[PET-MAD (a learned potential, unrelaxed)] S-doped a-Ti0.33Si0.67/Si contact (sample 4, dopant on Si site 1 in plane 1, with 4 Si neighbors): energy change on segregation from the bulk = -0.949 eV
[HSE06+SOC] P substituting for Si in atomic layer 1 (site 3, coordinated by 2 Ti, 2 Ge and 2 Si) in sample 4 of an amorphous Ti0.33(Si,Ge)0.67 contact on Si0.5Ge0.5: energy change on segregation from the bulk = -0.67 eV, Φ_Bn shift = -0.0774 eV
[HSE06+SOC] Sb-doped a-Ti0.50Si0.50/Si contact (sample 14, dopant on Si site 4 in plane 3, with 4 Si neighbors): energy change on segregation from the bulk = -0.753 eV, Φ_Bn shift = -0.114 eV
[PET-MAD (a learned potential, unrelaxed)] carbon impurity in an open-volume site of an amorphous Ti0.33Si0.67 contact film on silicon (site 1, empty coordination shell, sample 2): energy change on segregation from the bulk = 1.58 eV